Simulation summary

With HSE, we obtain for N incorporated on the O sublattice adjacent to a vacant O site (N(O)–Va(O)) in corundum (alumina) (net magnetization 1 μB (q = 0), 0 μB (q = -1)) (remark: such energies were too low in their lab check) an E_em^vert (e⁻ capture, initial q = 0) of 1.87 eV, a vertical photoionization energy for electron emission from charge state -1 of 5.12 eV, a vertical emission energy for radiative hole capture at charge state -1 of 3.00 eV and a vertical hole photoionization energy of the defect in charge state 0 of 6.24 eV.